- YFeF6 in Fm-3m, (110) surface, 8.7 Å film: DFT (PBEsol) largest spin moment on one atom 3.828 μB
- O<sub>3</sub>SiV, (001) slab, about 10 Å thick (on the ordered crystal's own axes), with Se for the outermost O: HISS largest spin moment on one atom 2.404 μB
- Cl<sub>4</sub>FePd in I-4, #82: BLYP+U largest spin moment on one atom 3.634 μB
- AgMnSe<sub>2</sub> in P-3m1, #164, (11-20) face, 3.8 Å film: HSE06 hybrid DFT largest spin moment on one atom 4.232 μB
- H<sub>6</sub>K<sub>2</sub>Mn in Fm-3m, #225, (110) face, 5.7 Å film: DFT (PBEsol) largest spin moment on one atom 2.423 μB
- rubidium iron molybdate (RbFeMo<sub>2</sub>O<sub>8</sub>) in P-3, #147, (10-10) face, 4.9 Å film: r2SCAN meta-GGA (remark: not the ground state) largest spin moment on one atom 3.996 μB
- AsCrTe in Pca2<sub>1</sub>, #29, (100) face, 6.3 Å film: HSE12 largest spin moment on one atom 3.434 μB
- nickel metavanadate (NiV<sub>2</sub>O<sub>6</sub>) in Amm2, #38: mBEEF largest spin moment on one atom 1.681 μB
- CdS<sub>2</sub>Se<sub>2</sub>Zn<sub>3</sub> in Amm2, #38, arsenic incorporated on the sulfur sublattice (As<sub>S</sub>) (next to 2 Cd and 2 Zn), 25% As: mBJ largest spin moment on one atom 0.344 μB
- AuCoNa<sub>2</sub>O<sub>4</sub> in Amm2, #38: DFT (PBEsol) (remark: not the ground state) largest spin moment on one atom 1.465 μB
- Mg5NiO6 in C2/m: PBEsol+U largest spin moment on one atom 1.692 μB
- CsK<sub>2</sub>O<sub>8</sub>P<sub>2</sub>Sc in P-3m1, #164, calcium incorporated on the potassium sublattice (Ca<sub>K</sub>), 1 in 4: r²SCAN+D3(BJ)-ATM largest spin moment on one atom 0.428 μB